DFT results

Q: What does HSE06 give for an O vacancy with added N near the interface of amorphous HfO2 on amorphous In2O3 (1.0 Å into the amorphous HfO2 from interface 1) (remark: one site in one model; one charge is only metastable; includes a wider rearrangement of the stack; this method missed its lab check)?
A: The defect level (+2/+1) above EV of a-In2O3 is 2.36 eV.